DFT results

When hafnium on the aluminum site next to strontium on the lanthanum site in rhombohedral perovskite LAO (most stable configuration of each charge state) is calculated with HSE06 (remark: rough, as the host's stress is far from linear; the supercell may bias an open shell's anisotropy; a charge isn't stable at this strain; not checked against measurements), the E_form(ε = -1%) − E_form(ε = 0), uniaxial σ ∥ [100], q = +2, E_F = E_V, lowest-energy orientation is 233 meV.